{"compound": "amorphous Ga-Zn oxide (Ga:Zn = 1:1)", "system": "O atom (bonded to 1 Ga and 3 Zn; 3.14 Å from the defect) at interstitial H (charge -1; as a hydroxyl; nearest metals Ga at 2.4 Å, Zn at 2.5 Å, Zn at 2.5 Å, Ga at 2.8 Å and Ga at 3.0 Å)", "method": "HSE06 on r2SCAN geometries", "remark": "such values missed their lab check; a learned potential made the glass; metals trap two of the electrons", "¹⁷O QCC (C_Q) [MHz]": 4.28}
{"compound": "the reactant complex of the gas-phase oxidative addition Rh(Me-amd)(CO) + CH4 → RhH(Me-amd)(CH3)(CO)", "system": "singlet; Me-amd: N,N'-dimethylacetamidinate", "method": "PW6B95-D3(BJ)//ωB97X-D3(BJ)", "remark": "not checked against measurements", "H(298 K) − ΣH(free reactants, 298 K) [kJ/mol]": -49.8}
{"compound": "PF3* → PF2* + F* on the Mo/Si-terminated (110) surface of tetragonal MoSi2", "method": "r2SCAN+rVV10//rev-vdW-DF2", "remark": "the same calculation in rev-vdW-DF2 missed its lab check", "reaction barrier measured from the adsorbed reactant [eV]": 0.87, "saddle-point energy with respect to the gaseous reactant [eV]": -1.13}
{"compound": "anatase TiO2", "space_group": "I41/amd", "system": "Fe on Ti's site, net spin 4 μB at charge +2 and 3 μB at charge +1", "method": "HISS + one-dimensional multiphonon theory with HSE06 coupling", "remark": "the same atoms are lower as another defect; the spin is unsure; a lower electronic state was found; the host also self-traps holes; such values missed their lab check badly, and real capture can be far faster", "hole capture cross section by direct multiphonon emission at 300 K for the defect in charge state +1 [cm²]": 3.9e-15}
{"compound": "La on Mo's site in free-standing monolayer 2H-MoSe2", "method": "hybrid DFT (HSE06)", "remark": "such values missed their lab check", "double acceptor level (2-/-) above E_v [eV]": 1.74, "double acceptor level (2-/-) below E_c [eV]": 0.23, "vacuum-referenced (-1/-2) charge transition level [eV]": -3.98}
{"compound": "amorphous 2:3:1 indium-gallium-zinc oxide", "system": "O atom (bonded to 3 Ga; 2.53 Å from the defect) at an O vacancy (charge +2; the missing O was bonded to 2 In, 1 Ga and 1 Zn; nearest metals In at 2.1 Å, Ga at 2.2 Å, In at 2.3 Å, Zn at 2.6 Å and In at 3.2 Å)", "method": "DFT (r2SCAN)", "remark": "not checked against measurements; a learned potential made the glass; without the cell's charged background, about 0.2 eV higher per unit of positive charge; with the core hole its sign may differ", "initial-state O 1s binding energy relative to the average for oxygen in the defect-free film [eV]": 0.76, "O 1s binding energy shift without final-state effects, relative to the same atom in the absence of the defect [eV]": 0.54}
{"compound": "pristine (110) face of NiAl", "system": "ordered monolayer of the alkyne C20H38 (R-C≡CH → RCC* + ½ H2, R = octadecyl), 4.33 molecules/nm², 1 per cell", "method": "optB88-vdW on rev-vdW-DF2 geometries", "remark": "not checked against measurements; noisy by about 0.05 eV", "substrate workfunction (WF) before SAM deposition [eV]": 4.92}
{"compound": "α-cristobalite SiO2(101) with 4.9 single silanols per nm²", "system": "band of the bend of OH bonded to Si (mixed with the motion of the slab's own bonds; Si-O stretch of OH bonded to Si; 2 modes per cell) at the reacting site before the step O-HfCl3* + H2O → O-HfCl2(OH)* + HCl (earlier: HfCl4 binds at O-H and loses Cl as HCl), 1.6 nm² cell", "method": "DFT (PBEsol)", "remark": "not checked against measurements; less sure, as it couples to atoms that were held; rough, from few k-points", "sum of the two in-plane components of the infrared intensity per cell [km/mol]": 390}
{"compound": "wet-chemical oxidation of the silicon–germanium bond in Si(OH)F2–GeH3 (SiGe cluster model) by aqueous peracetic acid", "system": "3 additional explicit water molecules, 1 M etchant, stepwise oxidation", "method": "ωB97M-V/SMD//B3LYP-D4", "remark": "this method missed its lab check; ωB97M-V's barriers for Ge and SiGe are far above those from measured etch rates", "ΔG‡(25 °C, largest rise from reactants or any earlier minimum) [kJ/mol]": 63.0, "log10 of the Eyring rate constant per bond (s⁻¹) at 25 °C and 1 M etchant": 1.7, "log k_2 (Eyring, per bond, k_2 in M⁻¹ s⁻¹, 25 °C, infinite dilution)": 1.7}
{"compound": "Al", "space_group": "Fm-3m", "system": "Ga migration by the vacancy mechanism, on Al's site, paired with a vacancy of Al", "method": "DFT (r2SCAN)", "remark": "not checked against measurements", "migration barrier in all three dimensions [eV]": 0.78, "highest saddle-point energy for solute jumps, relative to the most stable solute–vacancy pair [eV]": 0.45, "solute–vacancy binding energy (positive = attractive) [eV]": 0.10}
{"compound": "otherwise pristine Si(001)-2×1 surface except for one P atom located just underneath the site", "system": "reaction SiH2Cl* → SiHCl* + H* (decomposition of an adsorbed fragment; the group's H moves to a surface Si atom that is three or more bonds from its site, and its Si atom bonds to a surface Si atom that is two bonds from its site) at the two atoms of one dimer (Si-SiH2Cl and Si-Cl), A = 2.36 nm² per surface cell", "method": "HSE06-D3(BJ)//r2SCAN+rVV10", "remark": "not checked against measurements; a bare dimer is flat rather than buckled in some state; its electronic state is in doubt; the reference surface relaxed to a lower form", "energy change of the reaction [eV]": -0.27}
{"compound": "bare GaAs(110)", "system": "F atom (bonded to Ga of the surface) of reacted F2 (split into F (on As) and F (on Ga)), coverage 0.74 per nm²", "method": "PBEsol ΔSCF on r2SCAN+rVV10 geometries", "remark": "not checked against measurements; other products may be lower", "F 1s binding energy shift relative to F bonded to F in gas-phase F2 [eV]": -8.65}
{"compound": "clean hexagonal La2O3(0001)", "system": "N atom (bonded to 2 C, and to La of the surface) of intact adsorbed pyridine, θ = 0.83 nm⁻²", "method": "HSE06 ΔSCF on r2SCAN+rVV10 geometries", "remark": "its lab check passed, but had no case like this; a little less sure, as it converged slowly", "N 1s binding energy (referenced to the vacuum level of the adsorbate-free surface, calibrated to one measured line) [eV]": 404.40}
{"compound": "gaseous SiF3(NEtMe)", "system": "name: (ethylmethylamino)trifluorosilane", "method": "binary-encounter-Bethe (BEB) theory on G0W0 levels//ωB97X-D3(BJ)", "remark": "not checked against measurements", "electron energy E_max at peak ionization cross section [eV]": 90}
{"compound": "wurtzite GaN with Mg on 25% of the cation sites and Sn on 25% of the cation sites", "system": "stress-free, one quasi-random Ga24Mg12Sn12N48 cell, lowest unconstrained path found for polarization reversal in 48 formula units", "method": "HSE06 on r2SCAN+rVV10 geometries", "remark": "not checked against measurements", "polarization switching barrier [meV per formula unit]": 85.1}
{"compound": "amorphous In-Ga-Zn oxide (In:Ga:Zn = 1:1:2)", "system": "O atom (bonded to 1 Ga and 3 Zn; 3.14 Å from the defect) at interstitial H (charge -1; as a hydroxyl; nearest metals Zn at 2.4 Å, Zn at 2.5 Å, Zn at 2.5 Å, Ga at 2.5 Å and Zn at 2.9 Å)", "method": "DFT (r2SCAN)", "remark": "not checked against measurements; a learned potential made the glass; it may ionize in a larger cell; metals trap two of the electrons, and in HSE06 such forms are almost never as stable as charge +1; without the cell's charged background, about 0.2 eV higher per unit of positive charge; with the core hole its sign may differ", "initial-state O 1s binding energy relative to the average for oxygen in the defect-free film [eV]": 0.26, "O 1s binding energy shift without final-state effects, relative to the same atom in the absence of the defect [eV]": -0.43}
{"compound": "interstitial O near the interfaces of the HfO2/SiO2/Si(001) structure", "system": "0.1 Å into the amorphous SiO2 from interface 2, the first interface of SiO2 with HfO2, bonded to 1 Hf + 1 O + 1 Si at charge 0, bonded to 1 Hf + 1 Si at charge -2, Fermi level at the VBM of Si, against O2 molecules", "method": "HISS", "remark": "one site in one model; not checked against measurements", "formation energy (q = 0) [eV]": 1.01}
{"compound": "H interstitial near the SiO2–Si(111) interface", "system": "host a-SiO2, depth from interface 1: 3.4 Å, bonded neighbors: 1 O at q = +1, 1 Si at q = -1", "method": "hybrid DFT (HSE06)", "remark": "one site in one model; includes a wider rearrangement of the stack; its rebonding leaves an atom further out short of a bond; the H stays a proton, with its electrons on the stack's own atoms; this method missed its lab check", "effective correlation energy U (negative for negative-U behavior), charge state 0 [eV]": -1.02}
{"compound": "TS of the protolysis BCl(CH3)2(g) + HCl(g) → BCl2CH3(g) + CH4(g)", "system": "S = 0 pathway", "method": "ωB97X-D3(BJ)", "breaking B–C bond length [Å]": 1.72, "bond order (Mayer) of the B–C bond undergoing cleavage": 0.81, "breaking H–Cl bond length [Å]": 1.54, "bond order (Mayer) of the H–Cl bond undergoing cleavage": 0.47, "r_B–Cl (forming bond) [Å]": 2.16, "Mayer bond order of the forming B-Cl bond": 0.63}
{"compound": "Al4Sb3As", "space_group": "P-43m", "system": "Rh on Al's site, an ordered alloy", "method": "DD-RSH-CAM", "d_min(Rh–As), q = -2 [Å]": 2.47, "Rh dopant offset from the lattice site at q = -2 [Å]": 0.24}
{"compound": "sapphire (Al2O3)", "system": "complex formed by Al-site La and a H interstitial defect, charge 0, spin 1/2, about C1 symmetry, nucleus: O with 3 Al at 1.86 to 1.92 Å, 1 H at 2.01 Å and 1 La at 2.49 Å, 2.01 Å from the atom with the most spin", "method": "hybrid DFT (HSE06)", "remark": "this charge is never the stable one", "¹⁷O HFC principal value A_ii (lowest in magnitude) [MHz]": -38.0, "intermediate-magnitude principal value of the ¹⁷O hyperfine tensor [MHz]": -38.0, "largest-magnitude principal value of the ¹⁷O hyperfine tensor [MHz]": -78.2, "core correction A_1c to the ¹⁷O Fermi-contact hyperfine coupling [MHz]": 10.3}
{"compound": "IrCl3 adsorbed on Ir(111) already carrying 7.8 CH3 adsorbates per square nanometre", "system": "in-plane cell area 1.03 nm²", "method": "rev-vdW-DF2", "remark": "this method missed its lab check on clean surfaces", "E_ad (negative = bound) [eV]": -2.35}
{"compound": "MoO2Cl2/GaN(0001), H on 3/4 of the outermost Ga atoms", "system": "coverage 0.95 per nm², reacted: MoO2HCl2 (with H from the surface, on Ga and H)", "method": "ωB97M-V//r2SCAN+rVV10", "remark": "not checked against measurements; the slab has an unscreened polarization field; other products may be lower", "ΔE_ads, reactive, from the gas phase (exothermic < 0) [eV]": -2.68}
{"compound": "amorphous 1:4:1 indium-gallium-zinc oxide", "system": "In atom (neighbours O at 2.07, 2.16, 2.18, 2.21 and 2.32 Å; H at 1.85 Å; nearest metal Ga at 3.02 Å; 1.85 Å from the defect) at interstitial H (charge -1; as H on metal; nearest metals In at 1.9 Å, Ga at 1.9 Å, Zn at 2.6 Å, Ga at 2.8 Å and Zn at 3.1 Å)", "method": "r2SCAN ΔSCF", "remark": "not checked against measurements; a learned potential made the glass; usually not the lowest form at this charge; includes a lasting rearrangement of the glass; without the cell's charged background, about 0.2 eV higher per unit of positive charge", "In 3d BE shift vs. mean In BE of the defect-free film [eV]": 0.12}